Simulation summary

N dangling bond (backed by three Ga) with added H near the interface of Al2O3 on Al0.25Ga0.75N(0001), 1.2 Å into the Al0.25Ga0.75N from interface 2, the N face, (000-1), of Al0.25Ga0.75N against Al2O3; r2SCAN meta-GGA (remark: one site in one model; a lower structure may be missing; not checked against measurements); binding energy (positive if bound) relative to interstitial H 5.0 Å into the Al0.25Ga0.75N (Fermi level at the VBM of Al0.25Ga0.75N) 2.25 eV; binding energy (positive if bound) relative to interstitial H 5.0 Å into the Al0.25Ga0.75N (Fermi level at mid-gap of Al0.25Ga0.75N) 3.24 eV; binding energy (positive if bound) relative to interstitial H 5.0 Å into the Al0.25Ga0.75N (Fermi level at the CBM of Al0.25Ga0.75N) 2.05 eV